Computed values

crystal & space group & case & functional & remark & result \\
\hline
wurtzite BeO & P63mc & interstitial As, charge +3, no free-carrier scattering, averaged over directions & r2SCAN + T-matrix and Boltzmann transport & this method missed its lab check on dopants that give free carriers; the defect's scattering is probably a little low & n_defect for a 10% reduction in κL at 300 K 2.6e+18 cm⁻³; n_defect for a 50% reduction in κL at 300 K 2.8e+19 cm⁻³ \\
beta-silicon carbide & - & interstitial Mn atom, q = +2, 2S = 5, no scattering by free electrons or holes & r2SCAN + T-matrix and Boltzmann transport & this method missed its lab check on dopants that give free carriers; the defect's scattering is probably a little low; leaves out scattering by the defect's spin or reorientation; may not be converged in the phonon mesh & n_defect for a 10% reduction in κL at 300 K 4e+18 cm⁻³; n_defect for a 50% reduction in κL at 300 K 6.9e+19 cm⁻³ \\
wurtzite gallium nitride & P6_3mc & substitutional Nb on the Ga site, +1 charge state with 1 unpaired spin, without phonon-carrier scattering, isotropic average & r2SCAN + T-matrix and Boltzmann transport & this method missed its lab check on dopants that give free carriers; the defect's scattering is probably a little low; leaves out scattering by the defect's spin or reorientation & n_defect for a 10% reduction in κL at 300 K 3.8e+18 cm⁻³; n_defect for a 50% reduction in κL at 300 K 6.8e+19 cm⁻³ \\
silicon-I & - & interstitial Co atom, q = +1, 2S = 2, no scattering by free electrons or holes & HSE06 (partly with r2SCAN force constants) + T-matrix and Boltzmann transport & the same calculation in r2SCAN missed its lab check on dopants that give free carriers; leaves out scattering by the defect's spin or reorientation & n_defect for a 10% reduction in κL at 300 K 6.7e+18 cm⁻³; n_defect for a 50% reduction in κL at 300 K 1.3e+20 cm⁻³ \\
β-silicon nitride & - & interstitial Pt atom, neutral defect, directionally averaged & HSE06 (partly with r2SCAN force constants) + T-matrix and Boltzmann transport & the same calculation in r2SCAN missed its lab check; may not be converged in the phonon mesh; the change in the bonds probably reaches beyond the atoms calculated; this method makes the pure crystal's conductivity far too high; a defect's relative effect may be much too large & n_defect for a 10% reduction in κL at 300 K 4.6e+18 cm⁻³; n_defect for a 50% reduction in κL at 300 K 1e+20 cm⁻³ \\
rutile germania & - & interstitial B atom, charge state +3, free-carrier scattering neglected, directionally averaged & PBEsol (partly with r2SCAN force constants) + T-matrix and Boltzmann transport & the same calculation in r2SCAN missed its lab check on dopants that give free carriers; the defect's scattering is probably a little low & n_defect for a 10% reduction in κL at 300 K 2.5e+19 cm⁻³; n_defect for a 50% reduction in κL at 300 K 3.5e+20 cm⁻³ \\
bixbyite In2O3 & Ia-3 & Zn on In's site, C2-symmetric In site, charge +3, 2 unpaired electrons, no free-carrier scattering & r2SCAN + T-matrix and Boltzmann transport & this method missed its lab check on dopants that give free carriers; the defect's scattering is probably a little low; leaves out scattering by the defect's spin or reorientation; rough, as an atom is too loosely held to be harmonic; sensitive to a small gap between the defect's levels & n_defect for a 10% reduction in κL at 300 K 8.1e+18 cm⁻³; n_defect for a 50% reduction in κL at 300 K 1.8e+20 cm⁻³ \\
zinc-blende aluminum arsenide & F-43m & substitutional Ta on the Al site, defect charge +2, carrier-phonon scattering not included & r2SCAN + T-matrix and Boltzmann transport & this method missed its lab check on dopants that give free carriers; the defect's scattering is probably a little low & n_defect for a 10% reduction in κL at 300 K 1.4e+18 cm⁻³; n_defect for a 50% reduction in κL at 300 K 2.2e+19 cm⁻³ \\
alpha-Ga2O3 & R-3c & Cr on Ga's site, neutral, 3 unpaired electrons, averaged over directions & HSE06 (partly with r2SCAN force constants) + T-matrix and Boltzmann transport & the same calculation in r2SCAN missed its lab check; leaves out scattering by the defect's spin or reorientation & n_defect for a 10% reduction in κL at 300 K 6.5e+20 cm⁻³ \\
ZnTe & F-43m & C on Te's site, charge -2, no free-carrier scattering & HSE06 (partly with r2SCAN force constants) + T-matrix and Boltzmann transport & the same calculation in r2SCAN missed its lab check on dopants that give free carriers; the defect's scattering is probably a little low & n_defect for a 10% reduction in κL at 300 K 1.5e+19 cm⁻³; n_defect for a 50% reduction in κL at 300 K 2.2e+20 cm⁻³ \\
indium gallium zinc oxide & R3m & substitutional Au on the In site, ordered model, q = 0, orientational average & PBEsol (partly with r2SCAN force constants) + T-matrix and Boltzmann transport & the same calculation in r2SCAN missed its lab check; the real, disordered material conducts heat much less well & n_defect for a 10% reduction in κL at 300 K 5.9e+19 cm⁻³ \\
zinc-blende BP & F-43m & interstitial N, charge -1, no free-carrier scattering & HSE06 (partly with r2SCAN force constants) + T-matrix and Boltzmann transport & the same calculation in r2SCAN missed its lab check on dopants that give free carriers; may not be converged in the phonon mesh; from a small supercell, whose images affect the defect strongly; rough, as an atom is too loosely held to be harmonic & n_defect for a 10% reduction in κL at 300 K 7e+18 cm⁻³; n_defect for a 50% reduction in κL at 300 K 1.1e+20 cm⁻³ \\